{"formula": "eta-Hf₃N₂", "xc": "r2SCAN meta-GGA", "formation energy from the elements [eV atom⁻¹]": -1.61}
{"formula": "Ge1 K2 Te4", "sg": "P2₁/c, no. 14", "xc": "HSE06 hybrid DFT", "formation energy from the elements [eV atom⁻¹]": -0.64}
{"formula": "strontium zirconium platinum germanide Sr₂ZrPt₇Ge₃", "sg": "I-4m2, no. 119", "xc": "r2SCAN meta-GGA", "formation energy from the elements [eV atom⁻¹]": -0.94}
{"formula": "K3 S3 Sb1", "sg": "P2₁3, no. 198", "xc": "r2SCAN meta-GGA", "formation energy from the elements [eV atom⁻¹]": -1.17}
{"formula": "As2 Fe1 S4", "sg": "Pnma, no. 62", "xc": "r2SCAN meta-GGA", "formation energy from the elements [eV atom⁻¹]": -0.23}
{"formula": "cadmium nickel fluoride CdNiF₆", "sg": "R-3, no. 148", "xc": "r2SCAN+U", "formation energy from the elements [eV atom⁻¹]": -1.93}
{"formula": "Zr3InN", "sg": "Pm-3m", "xc": "DFT (PBEsol)", "formation energy from the elements [eV atom⁻¹]": -0.97}
{"formula": "In₅Bi₃ intermetallic", "sg": "I4/mcm, no. 140", "xc": "r2SCAN+rVV10", "formation energy from the elements [eV atom⁻¹]": 0.02}
{"formula": "titanium carbide Ti₆C₅", "sg": "P-3m1, no. 164", "xc": "DFT (PBEsol)", "formation energy from the elements [eV atom⁻¹]": -0.85}
{"formula": "gallium bismuth telluride GaBi₂Te", "sg": "P4/mmm, no. 123", "xc": "r2SCAN+rVV10", "formation energy from the elements [eV atom⁻¹]": 0.00}
{"formula": "silver telluride AgTe₂", "sg": "Pa-3, no. 205", "xc": "r2SCAN meta-GGA", "formation energy from the elements [eV atom⁻¹]": -0.04}
{"formula": "As1 Pr1 Se1", "sg": "P4/nmm, no. 129", "xc": "r2SCAN+rVV10", "formation energy from the elements [eV atom⁻¹]": -1.68}
{"formula": "ScCoRu intermetallic", "sg": "Imma, no. 74", "xc": "revTPSS", "formation energy from the elements [eV atom⁻¹]": -0.32}
{"formula": "Sr₂Au intermetallic", "sg": "Pnnm, no. 58", "xc": "r2SCAN meta-GGA", "formation energy from the elements [eV atom⁻¹]": -0.59}
{"formula": "Ag2 Hg1 S4 Si1", "sg": "Pmn2₁, no. 31", "xc": "r2SCAN+rVV10", "formation energy from the elements [eV atom⁻¹]": -0.41}
{"formula": "Sr₂PtGa intermetallic", "sg": "R3m, no. 160", "xc": "rev-vdW-DF2", "formation energy from the elements [eV atom⁻¹]": -0.68}